Simulation summary

1. (1 1 0)-oriented L10 iron palladium surface, 15.3 Å film: GGA-PBE work function 4.50 eV
2. Bi2Cl5F (I4/mmm): r2SCAN meta-GGA (remark: doubtful: the cell and its end members may not have kept one structure) energy of mixing from BiF3 and BiCl3 in the Pm-3m structure 14.41 meV/atom
3. (0 0 1)-oriented molybdenum surface (Im-3m), 9.4 Å film: MEAM (force field) surface energy 2.94 J/m² [measured: Mo (bcc, Im-3m): mean surface energy = 2.2 J/m²]
4. Sc3AlGa2N6 (C2/m): GGA-PBE mean distance from Ga to its 6 nearest neighbours 2.169 Å, mean distance from Al to its 6 nearest neighbours 2.115 Å